DFT results

PBE0-D3(BJ) predicts that gaseous MoF5(NH2) has an electric dipole moment of 3.95 D, a HOMO level of -9.61 eV, a calculated HOMO-LUMO separation of 5.01 eV, a zero point energy of 101.9 kJ mol⁻¹, a S° at T = 298 K of 379 J/(mol K) and an ω of the strongest IR band (harmonic) of 727 cm^-1.